{"formula": "HfFe2PbO6(010)", "sg": "Pmn21, #31", "case": "11.1 Å film", "xc": "DFT-PBEsol", "remark": "not the ground state", "magnetic moment [μ_B/atom]": 0.74}
{"formula": "Cu3Pt3Co(11-20)", "sg": "R3m, #160", "case": "5.3 Å film", "xc": "DFT (LDA)", "magnetic moment [μ_B/atom]": 0.25}
{"formula": "Pb2Li2GdCa", "sg": "C2/m, #12", "xc": "HSE12s", "magnetic moment [μ_B/atom]": 1.19}
{"formula": "NiIrCr", "case": "slab cut parallel to the (010) plane, about 8 Å thick (on the ordered crystal's own axes), with Mn for the outermost Cr", "xc": "MS1", "remark": "doubtful", "magnetic moment [μ_B/atom]": 0.23}
{"formula": "WFeIr2", "sg": "I4/mmm", "case": "(100) surface, 7.7 Å film", "xc": "DFT-PBEsol", "magnetic moment [μ_B/atom]": 0.49}
{"formula": "AlCuCe", "sg": "P-62m, #189", "xc": "rMS-RPBEl", "magnetic moment [μ_B/atom]": 0.32}
{"formula": "Cu2Ag3Co(100)", "sg": "C2/m, #12", "case": "4.1 Å film", "xc": "DFT-HSE06", "magnetic moment [μ_B/atom]": 0.33}
{"formula": "FeMn(11-20)", "sg": "R-3m, #166", "case": "6.1 Å film", "xc": "MS1", "remark": "doubtful: the cells may be in different spin or electronic states, so their differences needn't come from the stated change", "magnetic moment [μ_B/atom]": 1.34}
{"formula": "TaFeSr2O6", "case": "slab cut parallel to the (010) plane, about 11 Å thick", "xc": "DFT-r2SCAN", "remark": "not the ground state", "magnetic moment [μ_B/atom]": 0.50}
{"formula": "MnZr3Sc3Sb2", "sg": "P-62m, #189", "xc": "DFT-r2SCAN", "magnetic moment [μ_B/atom]": 0.21}
{"formula": "PdCo2Si2(100)", "sg": "P4/mbm, #127", "case": "6.6 Å film", "xc": "r2SCAN+rVV10", "magnetic moment [μ_B/atom]": 0.25}
{"formula": "VCo4Ga3", "sg": "I4/mmm", "case": "(100) surface, 6.0 Å film", "xc": "DFT-r2SCAN", "remark": "doubtful", "magnetic moment [μ_B/atom]": 0.30}
{"formula": "PuRb2Cl6(10-10)", "sg": "P-3m1, #164", "case": "6.3 Å film", "xc": "DFT-PBEsol", "magnetic moment [μ_B/atom]": 0.44}
{"formula": "Ga4Fe4Y3", "sg": "I-43m, #217", "xc": "DFT-PBEsol", "magnetic moment [μ_B/atom]": 0.35}
{"formula": "vanadium(III) oxyfluoride", "sg": "Pnma, #62", "xc": "DFT (LDA)", "magnetic moment [μ_B/atom]": 0.67}
{"formula": "TlNi3O6", "sg": "C2/m", "case": "(100) surface, 9.4 Å film", "xc": "DFT-PBEsol", "magnetic moment [μ_B/atom]": 0.20}